DFT results

formula	space group	theory	resistivity ρ at 300 K [μΩ cm]
CsPd3HgS2	R-3m	DFT (PBEsol)	9.3